Simulation summary

Crystal, Space group, System, Functional, Remark, Result
Ga2Cu, Fm-3m, "(110) surface plane, 8.1 Å thick film", PBEsol, -, E_surf 1.08 J/m2
RuCoNi2Si8, P2/m, "Zn-on-Ni substitution (site 2 of 2), 1/4 substitution", PBE, -, DOS within ~0.4 eV of EF 0.293 states/eV per atom
ZnGeN2, P3m1, "Fe-on-Ge substitution, 1/9 substitution", r2SCAN, -, lattice parameter along the a axis 3.168 Å; unit cell dimension c 5.289 Å; average distance from the impurity site to the 4 nearest atoms 1.992 Å; ΔV/V (per-atom volumes) -0.335 %
ordered Sn0.75Ge0.25Se2, P2/m, "sheet, 1L", PBE+D3(BJ), -, heat of formation -0.22 eV atom⁻¹
CrB, Cmcm, "(001) surface plane, 4.3 Å thick film", PBEsol, -, magnetic moment per atom 0.30 μ_B/atom
Sc2InGaO6, R3, -, PBEsol, -, G_Hill 76.91 GPa; VRH-averaged elastic modulus E 202.6 GPa; ω_max(Γ) of the simulation cell 634.0 cm-1; mixing enthalpy with respect to R32 ScInO3 and R32 ScGaO3 -2.539 meV atom⁻¹; Poisson's ratio (Hill) 0.317; aggregate compressional wave velocity VP 7.277 km s⁻¹
TaMoSe4, P-6m2, "neutral Cu in an interstitial position, relative to the pure elements, supercell of 24 atoms", LDA, doubtful: it includes the strain energy of another functional's geometry, formation enthalpy 0.12 eV
Bi2O2S, I4/mmm, "(100) surface, 7.6 Å film", PBEsol, -, E_surf 0.57 J/m2
ZnSiO3, Imm2, "N-on-O substitution (site 4 of 4), x_N = 5.56%", r2SCAN, -, net spin magnetisation per cell 1 μB; maximum local spin moment 0.535 μB
ordered In0.4Ga0.6N, Cm, "neutral N monovacancy (site 3 of 5), relative to the pure elements, supercell of 30 atoms", PET-OMat-S (machine-learned potential), -, formation enthalpy 0.57 eV
YIn2GaO6, R3, "neutral In vacancy (site 1 of 2), 40-atom cell, from the pure elements", PET-OMat-S (machine-learned potential), -, formation enthalpy 8.11 eV
MgCdZn2O4, Amm2, -, PBEsol, -, "aggregate compressional wave velocity VP 5.402 km s⁻¹; speed of sound (shear waves, polycrystal) 2.305 km s⁻¹; Debye temperature (elastic) 326.7 K"